Calculated properties

Calculations on an O atom (bonded to 2 In and 1 Zn; 2.82 Å from the defect) at interstitial H (charge +1; as a hydroxyl; nearest metals Ga at 2.5 Å, Zn at 2.7 Å, In at 2.9 Å, Ga at 3.0 Å and In at 3.0 Å) in low-density amorphous structure of InGaZnO4 at 5.24 grams per cubic centimetre with LAK on r2SCAN geometries (remark: such values missed their lab check; a learned potential made the glass) yield a ¹⁷O C_Q of 4.48 MHz.

With LAK on r2SCAN geometries, we obtain for an O atom (bonded to 1 In and 3 Zn; 3.46 Å from the defect) at interstitial H (charge +1; as a hydroxyl; nearest metals Zn at 2.5 Å, Zn at 2.6 Å, In at 2.6 Å, In at 2.6 Å and Zn at 2.8 Å) in indium zinc oxide (amorphous, 1 In per 2 Zn) (remark: such values missed their lab check; a learned potential made the glass) a ¹⁷O C_Q of 1.72 MHz.

Calculations on an O atom (bonded to 1 In, 1 Ga and 1 Zn at 1.86 to 2.12 Å) in amorphous InGaZnO_x (In/Ga/Zn molar ratio 1/3/2) (defect-free, quenched sample 4) with r2SCAN with semicore states (remark: such values missed their lab check; a learned potential made the glass; the sign means little, as η is near 1) yield a ¹⁷O C_Q of 5.84 MHz.

Calculations on an O atom (bonded to 1 In, 2 Ga and 1 Zn; 3.40 Å from the defect) at interstitial H (charge -1; as a hydroxyl; nearest metals Ga at 2.4 Å, Zn at 2.4 Å, Ga at 2.6 Å, In at 2.8 Å and Zn at 2.9 Å) in amorphous InGaZnO_x (In/Ga/Zn molar ratio 2/2/1) with LAK on r2SCAN geometries (remark: such values missed their lab check; a learned potential made the glass; it may ionize in a larger cell; metals trap two of the electrons, and in HSE06 such forms are almost never as stable as charge +1) yield a ¹⁷O C_Q of -3.00 MHz.

Calculations on an O atom (bonded to 2 Ga and 1 Zn at 1.84 to 1.96 Å) in gallium zinc oxide (amorphous, 5 Ga per 1 Zn) (defect-free, quenched sample 2) with DFT-r2SCAN (remark: such values missed their lab check; a learned potential made the glass) yield a ¹⁷O C_Q of 5.00 MHz and a quadrupolar asymmetry parameter ηQ of 0.67.

Calculations on an O atom (bonded to 3 In and 1 Ga at 1.84 to 2.28 Å) in amorphous InGaZnO_x (In/Ga/Zn molar ratio 10/1/1) (defect-free, quenched sample 2) with HSE06 on r2SCAN geometries (remark: such values missed their lab check; a learned potential made the glass) yield a ¹⁷O C_Q of 2.11 MHz.

Calculations on an O atom (bonded to 1 In and 3 Zn; 3.36 Å from the defect) at an O vacancy (charge +2; the missing O was bonded to 3 In and 2 Zn; nearest metals In at 2.5 Å, In at 2.5 Å, Zn at 2.5 Å, In at 2.6 Å and Zn at 2.7 Å) in indium zinc oxide (amorphous, 1 In per 5 Zn) with DFT-r2SCAN (remark: such values missed their lab check; a learned potential made the glass; the sign means little, as η is near 1) yield a ¹⁷O C_Q of 1.40 MHz and a quadrupolar asymmetry parameter ηQ of 0.95.

Calculations on an O atom (bonded to 1 In and 2 Ga at 1.80 to 2.16 Å) in amorphous InGaZnO_x (In/Ga/Zn molar ratio 1/1/2) (defect-free, quenched sample 3) with HSE06 on r2SCAN geometries (remark: such values missed their lab check; a learned potential made the glass) yield a ¹⁷O C_Q of 4.83 MHz.

With DFT-r2SCAN, we obtain for an O atom (bonded to 3 Ga at 1.85 to 1.94 Å) in amorphous In-Ga-Zn oxide (In:Ga:Zn = 1:4:1) (defect-free, quenched sample 1) (remark: such values missed their lab check; a learned potential made the glass) a ¹⁷O C_Q of 5.06 MHz and a quadrupolar asymmetry parameter ηQ of 0.49.

Calculations on an O atom (bonded to 3 In and 1 Ga; to 2 In and 1 Ga without the defect; 2.95 Å from the defect) at interstitial H (charge -1; as a hydroxyl; nearest metals Ga at 2.5 Å, Ga at 2.5 Å, Ga at 2.5 Å, In at 2.5 Å and Ga at 3.1 Å) in indium gallium oxide (amorphous, 1 In per 1 Ga) with HSE06 on r2SCAN geometries (remark: such values missed their lab check; a learned potential made the glass; metals trap two of the electrons, and in HSE06 such forms are almost never as stable as charge +1; includes a lasting rearrangement of the glass) yield a ¹⁷O C_Q of 3.84 MHz.

With LAK on r2SCAN geometries, we obtain for an O atom (bonded to 3 In and 1 Zn; 3.88 Å from the defect) at interstitial H (charge +1; as a hydroxyl; nearest metals Ga at 2.4 Å, Zn at 2.6 Å, In at 2.6 Å, Ga at 3.1 Å and Ga at 3.5 Å) in amorphous InGaZnO_x (In/Ga/Zn molar ratio 1/1/4) (remark: such values missed their lab check; a learned potential made the glass) a ¹⁷O C_Q of 2.51 MHz.

Calculations on an O atom (bonded to 2 In and 1 Ga; to 2 In and 2 Ga without the defect; 2.57 Å from the defect) at an O vacancy holding one H (charge -1; as H on metal; the missing O was bonded to 3 In and 1 Ga; nearest metals In at 2.1 Å, Ga at 2.2 Å, In at 2.5 Å, In at 2.7 Å and In at 3.7 Å) in indium gallium oxide (amorphous, 3 In per 1 Ga) with DFT-r2SCAN (remark: such values missed their lab check; a learned potential made the glass; it may ionize in a larger cell; metals trap two of the electrons, and in HSE06 such forms are almost never as stable as charge +1) yield a ¹⁷O C_Q of 5.47 MHz and a quadrupolar asymmetry parameter ηQ of 0.41.

Calculations on an O atom (bonded to 2 Ga and 1 Zn; 2.64 Å from the defect) at interstitial H (charge +1; as a hydroxyl; nearest metals Ga at 2.4 Å, Zn at 2.5 Å, Ga at 2.7 Å, Ga at 2.8 Å and Zn at 2.8 Å) in gallium zinc oxide (amorphous, 2 Ga per 1 Zn) with HSE06 on r2SCAN geometries (remark: such values missed their lab check; a learned potential made the glass) yield a ¹⁷O C_Q of 5.65 MHz.

With LAK on r2SCAN geometries, we obtain for an O atom (bonded to 3 In and 1 Zn at 1.87 to 2.59 Å) in amorphous In-Ga-Zn oxide (In:Ga:Zn = 3:1:2) (defect-free, quenched sample 1) (remark: such values missed their lab check; a learned potential made the glass) a ¹⁷O C_Q of 3.78 MHz.

Calculations on an O atom (bonded to 3 In and 1 Zn; 3.77 Å from the defect) at an O vacancy (charge +2; the missing O was bonded to 3 In; nearest metals In at 2.2 Å, In at 2.2 Å, In at 2.7 Å, In at 3.4 Å and In at 3.6 Å) in amorphous InGaZnO_x (In/Ga/Zn molar ratio 3/1/1) with LAK on r2SCAN geometries (remark: such values missed their lab check; a learned potential made the glass; includes a lasting rearrangement of the glass) yield a ¹⁷O C_Q of -0.69 MHz.

Calculations on an O atom (bonded to 1 In and 2 Ga; 3.01 Å from the defect) at an O vacancy (charge +2; the missing O was bonded to 1 In and 2 Ga; nearest metals In at 2.1 Å, Ga at 2.3 Å, Ga at 2.5 Å, Ga at 2.6 Å and Ga at 3.5 Å) in amorphous In-Ga-Zn oxide (In:Ga:Zn = 2:3:1) with DFT-r2SCAN (remark: such values missed their lab check; a learned potential made the glass) yield a ¹⁷O C_Q of -4.20 MHz and a quadrupolar asymmetry parameter ηQ of 0.74.

With r2SCAN with semicore states, we obtain for an O atom (bonded to 3 Ga at 1.87 to 1.88 Å) in a-Ga2O3 (defect-free, quenched sample 2) (remark: such values missed their lab check; a learned potential made the glass) a ¹⁷O C_Q of 5.68 MHz.

Calculations on an O atom (of a hydroxyl; neighbours Zn at 2.03 Å (which has 4 O), Zn at 2.12 Å (4 O), Zn at 2.13 Å (4 O); H at 0.972 Å; 0.97 Å from the defect) at interstitial H (charge +1; as a hydroxyl; nearest metals Zn at 2.5 Å, Zn at 2.5 Å, Zn at 2.5 Å, Zn at 2.9 Å and Ga at 2.9 Å) in amorphous Ga-Zn oxide (Ga:Zn = 1:2) with HSE06 on r2SCAN geometries (remark: such values missed their lab check; a learned potential made the glass) yield a ¹⁷O C_Q of -6.16 MHz and a quadrupolar asymmetry parameter ηQ of 0.45.

Calculations on an O atom (bonded to 4 In; 3.04 Å from the defect) at interstitial H (charge -1; as a hydroxyl; nearest metals In at 2.4 Å, In at 2.6 Å, Zn at 2.6 Å, In at 2.6 Å and In at 3.3 Å) in amorphous InGaZnO_x (In/Ga/Zn molar ratio 2/1/1) with HSE06 on r2SCAN geometries (remark: such values missed their lab check; a learned potential made the glass; it may ionize in a larger cell; metals trap two of the electrons, and in HSE06 such forms are almost never as stable as charge +1) yield a ¹⁷O C_Q of -2.78 MHz.

Calculations on an O atom (bonded to 1 In and 2 Zn; to 2 In and 2 Zn without the defect; 2.02 Å from the defect) at interstitial H (charge -1; as a hydroxyl; nearest metals Zn at 2.4 Å, Ga at 2.5 Å, Zn at 3.0 Å, In at 3.2 Å and Ga at 3.3 Å) in amorphous In-Ga-Zn oxide (In:Ga:Zn = 4:2:3) with LAK on r2SCAN geometries (remark: such values missed their lab check; a learned potential made the glass; it may ionize in a larger cell; metals trap two of the electrons, and in HSE06 such forms are almost never as stable as charge +1; includes a lasting rearrangement of the glass; the sign means little, as η is near 1) yield a ¹⁷O C_Q of 2.80 MHz.

With HSE06 on r2SCAN geometries, we obtain for an O atom (bonded to 4 Zn; 3.08 Å from the defect) at interstitial H (charge +1; as a hydroxyl; nearest metals Zn at 2.4 Å, Zn at 2.5 Å, Zn at 2.5 Å, Zn at 2.6 Å and Zn at 2.6 Å) in amorphous Ga-Zn oxide (Ga:Zn = 1:5) (remark: such values missed their lab check; a learned potential made the glass) a ¹⁷O C_Q of 1.97 MHz.

Calculations on an O atom (bonded to 3 In; 3.42 Å from the defect) at an O vacancy (charge +2; the missing O was bonded to 2 In and 2 Zn; nearest metals In at 2.4 Å, Zn at 2.5 Å, Zn at 2.5 Å, In at 2.7 Å and Zn at 3.0 Å) in amorphous InGaZnO_x (In/Ga/Zn molar ratio 5/1/3) with HSE06 on r2SCAN geometries (remark: such values missed their lab check; a learned potential made the glass; the sign means little, as η is near 1) yield a ¹⁷O C_Q of 4.32 MHz.

Calculations on an O atom (bonded to 1 In and 3 Zn; 3.58 Å from the defect) at an O vacancy (charge +2; the missing O was bonded to 4 Zn; nearest metals Zn at 2.4 Å, Zn at 2.5 Å, Zn at 2.5 Å, Zn at 2.6 Å and Zn at 2.8 Å) in indium zinc oxide (amorphous, 1 In per 3 Zn) with HSE06 on r2SCAN geometries (remark: such values missed their lab check; a learned potential made the glass) yield a ¹⁷O C_Q of 3.14 MHz.

With DFT-r2SCAN, we obtain for an O atom (bonded to 1 In, 1 Ga and 1 Zn; 2.77 Å from the defect) at an O vacancy holding one H (charge +1; as H on metal; the missing O was bonded to 2 In, 1 Ga and 1 Zn; nearest metals Zn at 1.9 Å, In at 2.2 Å, Ga at 2.4 Å, In at 2.6 Å and Zn at 3.1 Å) in amorphous InGaZnO_x (In/Ga/Zn molar ratio 2/1/2) (remark: such values missed their lab check; a learned potential made the glass) a ¹⁷O C_Q of 5.06 MHz and a quadrupolar asymmetry parameter ηQ of 0.22.